Calculated properties

r2SCAN+D4 gives rhombohedral ordered BaIn<sub>0.5</sub>Ga<sub>1.5</sub>O<sub>4</sub> (R-3m, no. 166) (remark: doubtful: it includes the strain energy of another functional's geometry) a BaIn<sub>2</sub>O<sub>4</sub>–BaGa<sub>2</sub>O<sub>4</sub> mixing energy (Fd-3m endmembers as reference) of -1.081 meV per atom.